Computed values

Q: What does r2SCAN + T-matrix and Boltzmann transport give for Sr on Zn's site in wurtzite ZnO (P63mc) (neutral, 1e20 defects/cm³, averaged over directions) (remark: this method missed its lab check)?
A: The relative reduction in κph (300 K) is 38 % and the increase in thermal resistivity at 300 K is 13 m K/kW.

Task: estimate the PBEsol ΔSCF on r2SCAN geometries result for a complex of an As-on-B antisite defect and a H interstitial in c-BAs (charge -1, atom: B with 4 As at 2.05 to 2.07 Å, 5.4 Å from the defect) (remark: such values missed their lab check, which had only other elements; one k-point can split like atoms by about 0.3 eV).
Answer: B 1s core-level shift relative to the perfect crystal -0.39 eV

Q: What does PBEsol on r2SCAN geometries give for dissolved Sb in Ni2Si (Pnma) (rich limits set by the pure elements or spontaneous vacancies, ignoring other compounds) (remark: not checked against measurements; this route is in doubt)?
A: The Ni-rich equilibrium activation enthalpy of interstitial diffusion, with its most stable site as the zero of energy is 7.17 eV and the Si-rich equilibrium activation enthalpy of interstitial diffusion, with its most stable site as the zero of energy is 5.29 eV.

Q: What does r²SCAN give for orthorhombic Mo2C (Pbcn) (ζ-Fe2N-type structure, axes a < c < b, in tension along [010], other stresses relaxed) (remark: past the first instability in r2SCAN)?
A: The σ_true (tension, ε = 12.5%) is 32.7 GPa, the σ_true (tension, ε = 15%) is 35.2 GPa, the σ_true (tension, ε = 17.5%) is 35.5 GPa and the σ_true (tension, ε = 20%) is 34.8 GPa.

Q: What does optB88-vdW on rev-vdW-DF2 geometries give for an ordered monolayer of the carboxylic acid C9H18O2 (R-COOH → RCOO* + ½ H2, R = octyl) on bare WC(0001), ending in W (4.55 molecules per nm², 1 per cell) (remark: not checked against measurements; a carboxylate has bent over, and binds through its carbon too)?
A: The energy of reaction per attached molecule starting from the unfunctionalised substrate and the gas (negative if downhill) is -2.89 eV.

Q: What does r2SCAN+rVV10 on rev-vdW-DF2 geometries give for an ordered monolayer of the sulfonic acid C8H18O3S (R-SO3H → RSO3* + H*, R = octyl, H* on a surface anion) on bare RuO2(110) surface (2.55 molecules per nm², 1 per cell) (remark: this kind of calculation missed its lab check; r2SCAN+rVV10's magnetism here may be an artefact; such changes were mostly too negative; without spin, though the layer may be magnetic)?
A: The WF shift vs. uncoated substrate is -0.99 eV.

Task: estimate the B2GP-PLYP-D3(BJ)//ωB97X-D3(BJ) result for the gas-phase dissociative electron attachment e⁻ + LaCl2(OEt) → LaCl(OEt) + Cl⁻ (remark: not checked against measurements).
Answer: Eth (thermochemical, 0 K) 1.73 eV

Q: What does PBEsol on HSE06 geometries give for a complex of a substitutional C impurity at the O site and a substitutional F impurity at the O site in ordered Hf0.5Zr0.5O2 (Pc) (polar orthorhombic phase, Hf and Zr in alternate (001) planes, charge -2, spin 1/2, on the O site with 1 Hf and 2 Zr at a mean 2.11 Å and the O site with 2 Hf and 2 Zr at a mean 2.19 Å, about C1 symmetry)?
A: The total spin-up minus spin-down population of the C atoms is 0.00 electrons, the total spin-up minus spin-down population of the F atoms is 0.01 electrons, the total spin-up minus spin-down population of the Hf atoms is 0.15 electrons, the total spin-up minus spin-down population of the O atoms is 0.30 electrons and the total spin-up minus spin-down population of the Zr atoms is 0.53 electrons.

Q: What does RPBE//rev-vdW-DF2 give for O* + HF* → F* + OH* on Ir(100) (remark: not checked against measurements)?
A: The surface reaction energy ΔE, each adsorbate in its own cell is -0.22 eV.

Q: What does DD-PBE0 on HSE06 geometries give for Mg on Al's site next to O on N's site in wurtzite AlN (P63mc) (charge +1, spin 1/2, about Cs symmetry, nucleus: Mg with 3 N at 1.98 to 2.21 Å and 1 O at 2.02 Å, part of the defect, 2.21 Å from the atom with the most spin)?
A: The atomic spin population (Voronoi partitioning) is 0.025 electrons.

Q: What does PBE0-D3(BJ)//ωB97X-D3(BJ) give for the gas-phase dissociative electron attachment e⁻ + Ti(NMe2)3(SMe) → Ti(NMe2)2(SMe)⁻ + NMe2 (remark: not checked against measurements)?
A: The Eth (thermochemical, 0 K) is 2.73 eV.

Q: What does HSE06 on r2SCAN geometries give for an O atom (bonded to 4 In; 3.40 Å from the defect) at interstitial H (charge +1; as a hydroxyl; nearest metals In at 2.5 Å, In at 2.6 Å, Ga at 2.9 Å, In at 3.2 Å and In at 3.5 Å) in reduced-density amorphous InGaZnO4 (ρ = 5.53 g cm⁻³) (remark: such values missed their lab check; a learned potential made the glass)?
A: The nuclear quadrupole coupling constant C_Q of ¹⁷O is 3.62 MHz.